{"compound": "amorphous In-Ga-Zn-O (In:Ga:Zn = 4:2:3)", "system": "Ga atom (bonded to 4 O; 3.68 Å from the defect) at an O vacancy holding one H (charge -1; as H on metal; the missing O was bonded to 3 In; nearest metals In at 1.4 Å, In at 2.1 Å, In at 2.3 Å, Zn at 2.9 Å and Zn at 3.3 Å)", "method": "DFT (r2SCAN)", "remark": "not checked against measurements; a learned potential made the glass; it may ionize in a larger cell; metals trap two of the electrons, and in HSE06 such forms are almost never as stable as charge +1; without the cell's charged background, about 0.2 eV higher per unit of positive charge; with the core hole its sign may differ", "initial-state Ga 1s binding-energy shift (relative to its element's mean in the defect-free film) [eV]": 0.10, "initial-state Ga 1s binding-energy shift (relative to the same atom without the defect) [eV]": -0.02}
{"compound": "amorphous In-Ga-Zn oxide (In:Ga:Zn = 1:1:4)", "system": "Ga atom (bonded to 4 O; 3.10 Å from the defect) at interstitial H (charge -1; as a hydroxyl; nearest metals Zn at 2.4 Å, Zn at 2.4 Å, Ga at 3.1 Å, In at 3.4 Å and Ga at 3.4 Å)", "method": "DFT (r2SCAN)", "remark": "not checked against measurements; a learned potential made the glass; metals trap two of the electrons, and in HSE06 such forms are almost never as stable as charge +1; without the cell's charged background, about 0.2 eV higher per unit of positive charge; with the core hole its sign may differ", "initial-state Ga 1s binding-energy shift (relative to its element's mean in the defect-free film) [eV]": -0.46, "initial-state Ga 1s binding-energy shift (relative to the same atom without the defect) [eV]": 0.07}
{"compound": "amorphous ternary oxide containing indium and gallium in a mole ratio of 1 to 1", "system": "Ga atom (bonded to 4 O; 2.37 Å from the defect) at interstitial H (charge +1; as a hydroxyl; nearest metals Ga at 2.4 Å, In at 2.7 Å, Ga at 2.8 Å, In at 2.9 Å and In at 3.1 Å)", "method": "DFT (r2SCAN)", "remark": "not checked against measurements; a learned potential made the glass; includes a lasting rearrangement of the glass; without the cell's charged background, about 0.2 eV higher per unit of positive charge; with the core hole its sign may differ", "initial-state Ga 1s binding-energy shift (relative to its element's mean in the defect-free film) [eV]": 0.23, "initial-state Ga 1s binding-energy shift (relative to the same atom without the defect) [eV]": 0.12}
{"compound": "amorphous ternary oxide containing gallium and zinc in a mole ratio of 5 to 1", "system": "Ga atom (bonded to 4 O and 1 H; to 4 O without the defect; 2.18 Å from the defect) at interstitial H (charge -1; as H on metal; nearest metals Ga at 1.7 Å, Ga at 2.0 Å, Ga at 2.2 Å, Ga at 2.7 Å and Ga at 2.9 Å)", "method": "DFT (r2SCAN)", "remark": "not checked against measurements; a learned potential made the glass; usually not the lowest form at this charge; without the cell's charged background, about 0.2 eV higher per unit of positive charge; with the core hole its sign may differ", "initial-state Ga 1s binding-energy shift (relative to its element's mean in the defect-free film) [eV]": -0.22, "initial-state Ga 1s binding-energy shift (relative to the same atom without the defect) [eV]": -0.12}
{"compound": "amorphous In-Ga-Zn-O (In:Ga:Zn = 1:3:2)", "system": "Ga atom (bonded to 4 O; 3.35 Å from the defect) at an O vacancy (charge +2; the missing O was bonded to 1 Ga and 2 Zn; nearest metals Zn at 2.4 Å, Zn at 2.6 Å, Ga at 2.8 Å, Ga at 3.4 Å and Ga at 3.4 Å)", "method": "DFT (r2SCAN)", "remark": "not checked against measurements; a learned potential made the glass; without the cell's charged background, about 0.2 eV higher per unit of positive charge; with the core hole its sign may differ", "initial-state Ga 1s binding-energy shift (relative to its element's mean in the defect-free film) [eV]": 0.14, "initial-state Ga 1s binding-energy shift (relative to the same atom without the defect) [eV]": -0.33}
{"compound": "low-density a-InGaZnO₄ model with ρ = 5.53 g·cm⁻³", "system": "Ga atom (bonded to 4 O; 2.49 Å from the defect) at an O vacancy holding one H (charge +1; as H on metal; the missing O was bonded to 1 In and 2 Ga; nearest metals Ga at 1.7 Å, In at 2.2 Å, Ga at 2.5 Å, Zn at 3.0 Å and Ga at 3.5 Å)", "method": "DFT (r2SCAN)", "remark": "not checked against measurements; a learned potential made the glass; without the cell's charged background, about 0.2 eV higher per unit of positive charge; with the core hole its sign may differ", "initial-state Ga 1s binding-energy shift (relative to its element's mean in the defect-free film) [eV]": 0.17, "initial-state Ga 1s binding-energy shift (relative to the same atom without the defect) [eV]": 0.24}
{"compound": "amorphous In-Ga-Zn-O (In:Ga:Zn = 2:2:1)", "system": "Ga atom (bonded to 5 O; 3.87 Å from the defect) at interstitial H (charge +1; as a hydroxyl; nearest metals Ga at 2.3 Å, Ga at 2.5 Å, Zn at 2.6 Å, In at 2.7 Å and Zn at 3.2 Å)", "method": "DFT (r2SCAN)", "remark": "not checked against measurements; a learned potential made the glass; without the cell's charged background, about 0.2 eV higher per unit of positive charge; with the core hole its sign may differ", "initial-state Ga 1s binding-energy shift (relative to its element's mean in the defect-free film) [eV]": -0.23, "initial-state Ga 1s binding-energy shift (relative to the same atom without the defect) [eV]": 0.07}
{"compound": "amorphous ternary oxide containing gallium and zinc in a mole ratio of 1 to 1", "system": "Ga atom (neighbours O at 1.83, 1.83 and 1.84 Å; H at 1.63 Å; nearest metal Ga at 2.79 Å; 1.63 Å from the defect) at an O vacancy holding one H (charge +1; as H on metal; the missing O was bonded to 2 Ga and 2 Zn; nearest metals Ga at 1.8 Å, Zn at 2.0 Å, Ga at 2.5 Å, Zn at 2.7 Å and Zn at 2.9 Å)", "method": "DFT (r2SCAN)", "remark": "not checked against measurements; a learned potential made the glass; without the cell's charged background, about 0.2 eV higher per unit of positive charge; with the core hole its sign may differ", "initial-state Ga 1s binding-energy shift (relative to its element's mean in the defect-free film) [eV]": 0.20, "initial-state Ga 1s binding-energy shift (relative to the same atom without the defect) [eV]": 0.40}
{"compound": "amorphous Ga2O3", "system": "Ga atom (bonded to 4 O; 3.86 Å from the defect) at an O vacancy holding one H (charge +1; as H on metal; the missing O was bonded to 3 Ga; nearest metals Ga at 1.8 Å, Ga at 2.0 Å, Ga at 2.3 Å, Ga at 3.1 Å and Ga at 3.2 Å)", "method": "DFT (r2SCAN)", "remark": "not checked against measurements; a learned potential made the glass; without the cell's charged background, about 0.2 eV higher per unit of positive charge; with the core hole its sign may differ", "initial-state Ga 1s binding-energy shift (relative to its element's mean in the defect-free film) [eV]": 0.10, "initial-state Ga 1s binding-energy shift (relative to the same atom without the defect) [eV]": -0.20}
{"compound": "amorphous In-Ga-Zn-O (In:Ga:Zn = 3:1:2)", "system": "Ga atom (bonded to 4 O; 2.88 Å from the defect) at an O vacancy holding two H (charge 0; as two H on metals; the missing O was bonded to 2 In and 1 Ga; nearest metals Ga at 1.8 Å, In at 2.1 Å, In at 2.4 Å, Ga at 3.4 Å and Zn at 3.5 Å)", "method": "DFT (r2SCAN)", "remark": "not checked against measurements; a learned potential made the glass; with the core hole its sign may differ", "initial-state Ga 1s binding-energy shift (relative to its element's mean in the defect-free film) [eV]": 0.14, "initial-state Ga 1s binding-energy shift (relative to the same atom without the defect) [eV]": -0.03}
{"compound": "amorphous In-Ga-Zn-O (In:Ga:Zn = 1:1:2)", "system": "Ga atom (bonded to 4 O; 3.68 Å from the defect) at interstitial H (charge -1; as a hydroxyl; nearest metals Zn at 2.4 Å, Ga at 2.6 Å, Ga at 2.7 Å, Zn at 3.0 Å and Ga at 3.0 Å)", "method": "DFT (r2SCAN)", "remark": "not checked against measurements; a learned potential made the glass; metals trap two of the electrons, and in HSE06 such forms are almost never as stable as charge +1; without the cell's charged background, about 0.2 eV higher per unit of positive charge; with the core hole its sign may differ", "initial-state Ga 1s binding-energy shift (relative to its element's mean in the defect-free film) [eV]": 0.35, "initial-state Ga 1s binding-energy shift (relative to the same atom without the defect) [eV]": 0.16}
{"compound": "amorphous ternary oxide containing indium and gallium in a mole ratio of 1 to 2", "system": "Ga atom (bonded to 4 O; to 5 O without the defect; 3.53 Å from the defect) at an O vacancy (charge 0; the missing O was bonded to 1 In and 2 Ga; nearest metals Ga at 1.6 Å, Ga at 1.8 Å, In at 2.2 Å, Ga at 3.2 Å and Ga at 3.5 Å)", "method": "DFT (r2SCAN)", "remark": "not checked against measurements; a learned potential made the glass; with the core hole its sign may differ", "initial-state Ga 1s binding-energy shift (relative to its element's mean in the defect-free film) [eV]": 0.09, "initial-state Ga 1s binding-energy shift (relative to the same atom without the defect) [eV]": 0.27}
{"compound": "amorphous In-Ga-Zn-O (In:Ga:Zn = 1:2:1)", "system": "Ga atom (bonded to 4 O; 3.54 Å from the defect) at an O vacancy holding one H (charge +1; as H on metal; the missing O was bonded to 3 Ga; nearest metals Ga at 1.7 Å, Ga at 2.7 Å, Zn at 3.2 Å, Ga at 3.3 Å and Zn at 3.5 Å)", "method": "DFT (r2SCAN)", "remark": "not checked against measurements; a learned potential made the glass; without the cell's charged background, about 0.2 eV higher per unit of positive charge; with the core hole its sign may differ", "initial-state Ga 1s binding-energy shift (relative to its element's mean in the defect-free film) [eV]": -0.07, "initial-state Ga 1s binding-energy shift (relative to the same atom without the defect) [eV]": 0.20}
{"compound": "amorphous ternary oxide containing indium and gallium in a mole ratio of 1 to 5", "system": "Ga atom (bonded to 5 O; 3.01 Å from the defect) at an O vacancy holding one H (charge -1; as H on metal; the missing O was bonded to 1 In and 3 Ga; nearest metals Ga at 1.5 Å, Ga at 2.1 Å, Ga at 2.1 Å, In at 2.3 Å and In at 3.5 Å)", "method": "DFT (r2SCAN)", "remark": "not checked against measurements; a learned potential made the glass; metals trap two of the electrons, and in HSE06 such forms are almost never as stable as charge +1; without the cell's charged background, about 0.2 eV higher per unit of positive charge; with the core hole its sign may differ", "initial-state Ga 1s binding-energy shift (relative to its element's mean in the defect-free film) [eV]": -0.42, "initial-state Ga 1s binding-energy shift (relative to the same atom without the defect) [eV]": 0.00}
{"compound": "amorphous In-Ga-Zn-O (In:Ga:Zn = 1:4:1)", "system": "Ga atom (bonded to 4 O; 3.22 Å from the defect) at an O vacancy holding one H (charge -1; as H on metal; the missing O was bonded to 1 In and 2 Ga; nearest metals Ga at 1.7 Å, In at 1.8 Å, Ga at 2.3 Å, Ga at 3.2 Å and Ga at 3.3 Å)", "method": "DFT (r2SCAN)", "remark": "not checked against measurements; a learned potential made the glass; metals trap two of the electrons, and in HSE06 such forms are almost never as stable as charge +1; without the cell's charged background, about 0.2 eV higher per unit of positive charge; with the core hole its sign may differ", "initial-state Ga 1s binding-energy shift (relative to its element's mean in the defect-free film) [eV]": 0.12, "initial-state Ga 1s binding-energy shift (relative to the same atom without the defect) [eV]": 0.13}
{"compound": "amorphous In-Ga-Zn-O (In:Ga:Zn = 2:1:1)", "system": "Ga atom (bonded to 4 O; 3.46 Å from the defect) at an O vacancy holding one H (charge +1; as H on metal; the missing O was bonded to 2 In and 2 Zn; nearest metals Zn at 1.8 Å, Zn at 2.0 Å, In at 2.3 Å, In at 2.6 Å and Ga at 3.4 Å)", "method": "DFT (r2SCAN)", "remark": "not checked against measurements; a learned potential made the glass; without the cell's charged background, about 0.2 eV higher per unit of positive charge; with the core hole its sign may differ", "initial-state Ga 1s binding-energy shift (relative to its element's mean in the defect-free film) [eV]": 0.17, "initial-state Ga 1s binding-energy shift (relative to the same atom without the defect) [eV]": 0.06}
{"compound": "amorphous In-Ga-Zn-O (In:Ga:Zn = 2:3:1)", "system": "Ga atom (with a share of the trapped electrons; neighbours O at 1.86, 1.91 and 1.92 Å; nearest metal Ga at 2.40 Å; 3.16 Å from the defect) at interstitial H (charge -1; as a hydroxyl; nearest metals Zn at 2.5 Å, Ga at 2.5 Å, Ga at 2.6 Å, Ga at 2.8 Å and Ga at 3.2 Å)", "method": "DFT (r2SCAN)", "remark": "not checked against measurements; a learned potential made the glass; metals trap two of the electrons, and in HSE06 such forms are almost never as stable as charge +1; without the cell's charged background, about 0.2 eV higher per unit of positive charge; with the core hole its sign may differ", "initial-state Ga 1s binding-energy shift (relative to its element's mean in the defect-free film) [eV]": -0.33, "initial-state Ga 1s binding-energy shift (relative to the same atom without the defect) [eV]": -0.37}
{"compound": "amorphous In-Ga-Zn oxide (In:Ga:Zn = 3:2:1)", "system": "Ga atom (bonded to 4 O; 3.66 Å from the defect) at interstitial H (charge +1; as a hydroxyl; nearest metals Ga at 2.4 Å, Ga at 2.7 Å, In at 2.8 Å, Ga at 3.1 Å and Ga at 3.4 Å)", "method": "DFT (r2SCAN)", "remark": "not checked against measurements; a learned potential made the glass; without the cell's charged background, about 0.2 eV higher per unit of positive charge; with the core hole its sign may differ", "initial-state Ga 1s binding-energy shift (relative to its element's mean in the defect-free film) [eV]": 0.82, "initial-state Ga 1s binding-energy shift (relative to the same atom without the defect) [eV]": 0.06}
{"compound": "amorphous In-Ga-Zn-O (In:Ga:Zn = 1:3:6)", "system": "Ga atom (bonded to 4 O; to 5 O without the defect; 3.36 Å from the defect) at interstitial H (charge +1; as a hydroxyl; nearest metals Zn at 2.4 Å, Ga at 2.5 Å, Zn at 2.6 Å, Zn at 2.8 Å and Zn at 2.9 Å)", "method": "DFT (r2SCAN)", "remark": "not checked against measurements; a learned potential made the glass; without the cell's charged background, about 0.2 eV higher per unit of positive charge; with the core hole its sign may differ", "initial-state Ga 1s binding-energy shift (relative to its element's mean in the defect-free film) [eV]": 0.17, "initial-state Ga 1s binding-energy shift (relative to the same atom without the defect) [eV]": 0.18}
{"compound": "amorphous In-Ga oxide (In:Ga = 3:1)", "system": "Ga atom (bonded to 4 O; 3.11 Å from the defect) at interstitial H (charge -1; as H on metal; nearest metals In at 1.8 Å, In at 2.0 Å, Ga at 2.8 Å, In at 3.0 Å and Ga at 3.1 Å)", "method": "DFT (r2SCAN)", "remark": "not checked against measurements; a learned potential made the glass; usually not the lowest form at this charge; without the cell's charged background, about 0.2 eV higher per unit of positive charge; with the core hole its sign may differ", "initial-state Ga 1s binding-energy shift (relative to its element's mean in the defect-free film) [eV]": -0.23, "initial-state Ga 1s binding-energy shift (relative to the same atom without the defect) [eV]": -0.19}
{"compound": "amorphous In-Ga-Zn oxide (In:Ga:Zn = 10:1:1)", "system": "Ga atom (neighbours O at 1.82, 1.82, 1.89 and 1.89 Å; nearest metal In at 3.04 Å), defect-free, quenched sample 1", "method": "DFT (r2SCAN)", "remark": "not checked against measurements; a learned potential made the glass", "initial-state Ga 1s binding-energy shift (relative to its element's mean in the defect-free film) [eV]": 0.44}
{"compound": "amorphous ternary oxide containing gallium and zinc in a mole ratio of 2 to 1", "system": "Ga atom (with a share of the trapped electrons; neighbours O at 1.89, 1.98 and 2.07 Å; nearest metal Ga at 2.64 Å; 1.42 Å from the defect) at an O vacancy (charge 0; the missing O was bonded to 3 Ga; nearest metals Ga at 1.4 Å, Ga at 1.6 Å, Ga at 2.3 Å, Zn at 3.2 Å and Ga at 3.3 Å)", "method": "DFT (r2SCAN)", "remark": "not checked against measurements; a learned potential made the glass; with the core hole its sign may differ", "initial-state Ga 1s binding-energy shift (relative to its element's mean in the defect-free film) [eV]": 0.39, "initial-state Ga 1s binding-energy shift (relative to the same atom without the defect) [eV]": 0.09}